DFT results

Task: estimate the ωB97X-D3(BJ) result for gaseous Cr(acac)2 (name: bis(acetylacetonato)chromium).
Answer: Cr–O interatomic distance (central atom to ligand) 1.983 angstrom, min ∠O-Cr-O 89 deg and widest O–Cr–O angle 180 deg

Task: estimate the r2SCAN result for Al vacancy in Nb3Al in Pm-3n (remark: the lattice has imaginary phonons in one or more functionals; may depend on the cell's size).
Answer: point-defect relaxation volume from a 216-site supercell calculation -4.0 Å^3 and vacancy-to-nearest-Nb distance 2.77 angstrom